We ran PBEsol on r2SCAN geometries on vacancy-assisted Li migration in AlNi in No. 221 (on the Ni sublattice, in a pair with one Ni vacancy) (remark: not checked against measurements; an upper bound; activation energies built on it missed their lab check) and found that its migration energy for three-dimensional diffusion is 2.71 eV and its maximum saddle-point energy of the dopant-moving jumps, with the lowest dopant–vacancy pair as zero is 1.77 eV.

When B diffusing interstitially in alpha-quartz SiO$_{2}$ in No. 154 (path: the lowest for long-range travel along one line, charge +3) is calculated with DFT-r2SCAN (remark: not checked against measurements), the activation barrier for hopping is 0.77 eV.

We ran DFT-PBEsol on diffusion of the pair of substitutional Cu and a vacancy on N sites along the Σ3 (112)[1-10] symmetric tilt grain boundary in rock-salt TiN (remark: not checked against measurements) and found that its ΔE$_{m}$ ([1-10]) is 2.58 eV.

We ran DFT-r2SCAN on diffusion of the Al interstitial or interstitialcy in bulk diamond-cubic Si (charge +1) (remark: not checked against measurements; no finite-size charge correction; not relaxed in its magnetic state) and found that its barrier to migration is 1.21 eV.